Calculated properties

With r²SCAN, we obtain for a (11-20)-oriented LuLaO2 surface (space group R-3m) (8.4 Å thick layer) an average nearest-neighbor distance of 2.317 Å, a geometric slab thickness excluding atomic radii of 6.947 Å and a min. internuclear distance of 2.162 Å.
With r²SCAN, we obtain for a (110)-oriented La8AgCu2 surface (space group C2/m) (5.0 Å thick layer) an average nearest-neighbor distance of 2.909 Å, a geometric slab thickness excluding atomic radii of 3.603 Å and a min. internuclear distance of 2.595 Å.
With r²SCAN, we obtain for a (11-20)-oriented LaNiSb surface (space group P63/mmc) (4.4 Å thick layer) an average nearest-neighbor distance of 2.588 Å, a geometric slab thickness excluding atomic radii of 2.920 Å and a min. internuclear distance of 2.512 Å.
Calculations on a (10-10) slab of TaPd3 (film thickness ca. 14 Å, Miller–Bravais indices {10-10} in the hexagonal parent, Pt substitution at the outermost Pd positions) with PBEsol yield an average nearest-neighbor distance of 2.680 Å, a distance between the outermost atomic planes of 12.53 Å and a shortest interatomic distance between a substituted site and the remainder of the film of 2.591 Å.
Calculations on a (110)-oriented Zn2OSe surface (space group I-42d) (3.6 Å thick layer) with HSE06 yield an average nearest-neighbor distance of 2.013 Å, a geometric slab thickness excluding atomic radii of 2.866 Å and a min. internuclear distance of 1.889 Å.
Calculations on a (10-10)-oriented MgSn5 surface (space group P-62m) (19.7 Å thick layer) with PBEsol yield an average nearest-neighbor distance of 3.115 Å, a geometric slab thickness excluding atomic radii of 17.54 Å and a min. internuclear distance of 3.062 Å.
With PBEsol, we obtain for a (100) film of LaAu2ZnAl (about 8 Å thick, with Ge for the outermost Al) an average nearest-neighbor distance of 2.636 Å, a distance between the outermost atomic planes of 6.509 Å and a shortest interatomic distance between a substituted site and the remainder of the film of 2.476 Å.
Calculations on a (10-10)-oriented TiPdAl surface (space group P63/mmc) (11.5 Å thick layer) with r²SCAN yield an average nearest-neighbor distance of 2.542 Å, a geometric slab thickness excluding atomic radii of 10.31 Å and a min. internuclear distance of 2.440 Å.
Calculations on the (100) surface plane of MgSO4 (anhydrous magnesium sulfate) (space group I-4) (13.1 Å thick layer) with HSE06 yield an average nearest-neighbor distance of 1.535 Å, a geometric slab thickness excluding atomic radii of 11.97 Å and a min. internuclear distance of 1.410 Å.
Calculations on the (110) surface plane of SrV2O6 (strontium metavanadate) (space group C2/m) (13.4 Å thick layer) with r²SCAN yield an average nearest-neighbor distance of 1.785 Å, a geometric slab thickness excluding atomic radii of 12.43 Å and a min. internuclear distance of 1.639 Å.
With PBEsol, we obtain for a (10-10) slab of Na3Sr3Sb2Bi (thickness: approx. 14 Å, indexing: ordered cell, substitution: Ca for outermost Sr) an average nearest-neighbor distance of 3.162 Å, a distance between the outermost atomic planes of 12.30 Å and a shortest interatomic distance between a substituted site and the remainder of the film of 3.009 Å.
With PBEsol, we obtain for a (10-10) slab of AuCu5 (film thickness ca. 12 Å, Miller–Bravais indices {11-20} in the hexagonal parent, Zn substitution at the outermost Cu positions) an average nearest-neighbor distance of 2.537 Å, a distance between the outermost atomic planes of 10.46 Å and a shortest interatomic distance between a substituted site and the remainder of the film of 2.518 Å.
Calculations on a (101)-oriented Ca4ZrPd5 surface (space group P4/mmm) (10.1 Å thick layer) with r²SCAN yield an average nearest-neighbor distance of 2.815 Å, a geometric slab thickness excluding atomic radii of 9.374 Å and a min. internuclear distance of 2.630 Å.
Calculations on the (001) surface of CeTeCl (space group P4/nmm) (8.1 Å film) with PBEsol yield an average nearest-neighbor distance of 3.056 Å, a geometric slab thickness excluding atomic radii of 6.056 Å and a min. internuclear distance of 2.933 Å.
Calculations on a (11-20)-oriented ordered Cd0.2Hg0.8Se0.4Te0.6 surface (space group R3m) (6.8 Å thick layer) with r²SCAN yield an average nearest-neighbor distance of 2.715 Å, a geometric slab thickness excluding atomic radii of 5.123 Å and a min. internuclear distance of 2.611 Å.
Calculations on the (010) surface of ZrMoGe (space group Pnma) (3.5 Å film) with r²SCAN yield an average nearest-neighbor distance of 2.493 Å, a geometric slab thickness excluding atomic radii of 2.216 Å and a min. internuclear distance of 2.208 Å.
With r²SCAN, we obtain for a (0001)-oriented Rh2In3 surface (space group P-3m1) (5.5 Å thick layer) an average nearest-neighbor distance of 2.741 Å, a geometric slab thickness excluding atomic radii of 3.799 Å and a min. internuclear distance of 2.730 Å.
Calculations on a (001)-oriented Ni2SeTe2 surface (space group P-1) (9.9 Å thick layer) with r²SCAN yield an average nearest-neighbor distance of 2.422 Å, a geometric slab thickness excluding atomic radii of 7.844 Å and a min. internuclear distance of 2.329 Å.
Calculations on a (11-20) slab of TiV2C2 (thickness: approx. 7 Å, indexing: ordered cell, substitution: Zr for outermost Ti) with PBEsol yield an average nearest-neighbor distance of 1.972 Å, a distance between the outermost atomic planes of 6.181 Å and a shortest interatomic distance between a substituted site and the remainder of the film of 2.192 Å.
Calculations on a (010)-oriented MgCd2STe2 surface (space group Cm) (6.6 Å thick layer) with HSE06 yield an average nearest-neighbor distance of 2.564 Å, a geometric slab thickness excluding atomic radii of 4.973 Å and a min. internuclear distance of 2.368 Å.
Calculations on a two-dimensional structure of CoTeI (space group C2/m) (1L nanosheet) with r2SCAN+rVV10 yield an average nearest-neighbor distance of 2.552 Å, a distance between the outermost atomic planes of 3.015 Å, a lattice constant a of 3.730 Å and a unit cell dimension b of 6.617 Å.
With r²SCAN, we obtain for a (11-20)-oriented CoAuAgSn2 surface (space group P3m1) (8.7 Å thick layer) an average nearest-neighbor distance of 2.709 Å, a geometric slab thickness excluding atomic radii of 7.752 Å and a min. internuclear distance of 2.630 Å.
Calculations on the (11-20) surface of YScCTe (space group P63mc) (7.3 Å film) with r²SCAN yield an average nearest-neighbor distance of 2.396 Å, a geometric slab thickness excluding atomic radii of 7.631 Å and a min. internuclear distance of 2.133 Å.
With r²SCAN, we obtain for a (11-20)-oriented ordered Sr0.5Ca0.5AgAs surface (space group P-3m1) (11.1 Å thick layer) an average nearest-neighbor distance of 2.777 Å, a geometric slab thickness excluding atomic radii of 9.318 Å and a min. internuclear distance of 2.555 Å.
With r²SCAN, we obtain for a (11-20)-oriented BaIrGaO6 surface (space group P312) (10.4 Å thick layer) an average nearest-neighbor distance of 1.930 Å, a geometric slab thickness excluding atomic radii of 11.07 Å and a min. internuclear distance of 1.686 Å.
With r²SCAN, we obtain for a (101)-oriented Ti4FeRh surface (space group P4/mmm) (11.4 Å thick layer) an average nearest-neighbor distance of 2.512 Å, a geometric slab thickness excluding atomic radii of 10.46 Å and a min. internuclear distance of 2.265 Å.
With PBEsol, we obtain for the (11-20) surface of In6Sn (space group R-3) (14.0 Å film) an average nearest-neighbor distance of 3.175 Å, a geometric slab thickness excluding atomic radii of 12.68 Å and a min. internuclear distance of 3.147 Å.
With r²SCAN, we obtain for a (010)-oriented TiTa surface (space group Cmmm) (8.0 Å thick layer) an average nearest-neighbor distance of 2.785 Å, a geometric slab thickness excluding atomic radii of 6.246 Å and a min. internuclear distance of 2.767 Å.
Calculations on a (11-20)-oriented SrMg5P4 surface (space group P-3m1) (8.4 Å thick layer) with HSE06 yield an average nearest-neighbor distance of 2.585 Å, a geometric slab thickness excluding atomic radii of 6.599 Å and a min. internuclear distance of 2.494 Å.
Calculations on a (11-20)-oriented InBSb2 surface (space group P3m1) (4.0 Å thick layer) with r²SCAN yield an average nearest-neighbor distance of 2.356 Å, a geometric slab thickness excluding atomic radii of 3.079 Å and a min. internuclear distance of 2.207 Å.
Calculations on the (001) surface of TiTaO4 (space group P2/c) (7.5 Å film) with r²SCAN yield an average nearest-neighbor distance of 1.914 Å, a geometric slab thickness excluding atomic radii of 6.667 Å and a min. internuclear distance of 1.845 Å.
Calculations on a (110)-oriented Mg4Au3Ga surface (space group P4/mmm) (6.9 Å thick layer) with r²SCAN yield an average nearest-neighbor distance of 2.782 Å, a geometric slab thickness excluding atomic radii of 4.974 Å and a min. internuclear distance of 2.726 Å.